Calculated properties

HSE06 on r2SCAN geometries run on a-InGaZnO4 obtained at a quenching rate of 270 K ps⁻¹, O atom (bonded to 2 In, 1 Ga and 1 Zn; 2.53 Å from the defect) at an O vacancy holding two H (charge 0; as two H on metals; the missing O was bonded to 2 In and 2 Ga; nearest metals Ga at 1.8 Å, In at 2.1 Å, Ga at 2.4 Å, In at 2.5 Å and In at 3.6 Å) (remark: such values missed their lab check; a learned potential made the glass) finished: ¹⁷O C_Q = 4.41 MHz